Simulation summary

trigonal NbSnSe3Te (space group P3m1) / LDA / density of states within about 0.2 eV of the Fermi level 0.555 states/eV per atom